{"formula": "tetragonal LaOF", "xc": "DFT-PBE", "remark": "doubtful", "harmonic average of the effective mass of holes over crystal directions [m0]": 2.417}
{"formula": "ordered Sc0.5In0.5N", "sg": "P4/mmm, tetragonal", "case": "+2% strain applied along the [001] axis", "xc": "DFT-PBEsol", "strain-induced change in total energy [meV/atom]": 3.158, "uniaxial stress (tension positive) [GPa]": 4.318}
{"formula": "ordered Mg0.5Cd0.5ZnSiO4", "sg": "C2, monoclinic", "xc": "SCAN", "me* [m0]": 0.36}
{"formula": "Li3Ag", "sg": "Fm-3m, cubic", "xc": "PBE+D3(BJ)", "heat of formation [eV atom⁻¹]": -0.16}
{"formula": "W3Ge2Si4", "sg": "Cm", "xc": "DFT-PBEsol", "density of states within about 0.2 eV of the Fermi energy [states/eV per atom]": 0.122}
{"formula": "ordered Ge0.5Si0.5O2", "sg": "C222_1, orthorhombic", "xc": "DFT-r2SCAN", "remark": "doubtful: it includes the strain energy of another functional's geometry", "heat of formation [eV atom⁻¹]": -2.38}
{"formula": "rhombohedral KNbO3", "sg": "R3m", "xc": "MACE-MPA-0 (machine-learned potential)", "G_VRH [GPa]": 29.31, "E_Hill [GPa]": 79.76, "stiffness matrix element C11 [GPa]": 177.7, "stiffness matrix element C12 [GPa]": 67.25, "stiffness matrix element C13 [GPa]": 44.96, "stiffness matrix element C33 [GPa]": 187.8}
{"formula": "Ga3PO7", "sg": "R3m", "case": "+1% biaxial strain in the (0001) plane", "xc": "HSE06@PBE", "calculated direct band gap [eV]": 4.739}
{"formula": "LaBiAl2O6", "sg": "P4/nbm, tetragonal", "xc": "SevenNet-l3i5+D3(BJ) (machine-learned potential)", "heat of formation [eV atom⁻¹]": -2.80}
{"formula": "PdAuSn8", "sg": "C222, orthorhombic", "xc": "PET-MAD-S 1.6 (machine-learned potential)", "heat of formation [eV atom⁻¹]": -0.06}
{"formula": "Ti2IrCu", "sg": "P4/mmm, tetragonal", "xc": "DFT-PBEsol", "atomic volume [Å^3/atom]": 14.2}
{"formula": "Sb2SeTe2", "case": "sheet, +2.25% biaxial strain in its plane", "xc": "HSE06@PBE", "calculated bandgap [eV]": 1.06}
{"formula": "GeSb2Se4", "sg": "R3m", "xc": "DFT (LDA)", "remark": "doubtful: the gap is so narrow that the bands may be inverted", "harmonic average of the effective mass of holes over crystal directions [m0]": 0.135}
{"formula": "In2Ga3AlP6", "sg": "P3m1, trigonal", "xc": "DFT-r2SCAN", "me* [m0]": 0.14}
{"formula": "Ge3N4", "sg": "I-43d, cubic", "xc": "PET-MAD-S 1.6+D3(BJ) (machine-learned potential)", "heat of formation [eV atom⁻¹]": -0.19, "expt.": "Ge3N4 (phase not stated): formation enthalpy = -15.1 kcal/mol (298 K)"}
{"formula": "Ta3Nb2C5", "sg": "Cm", "case": "+1.5% uniaxial strain along [001]", "xc": "SevenNet-l3i5 (machine-learned potential)", "strain-induced change in total energy [meV/atom]": 2.573, "uniaxial stress (tension positive) [GPa]": 4.662}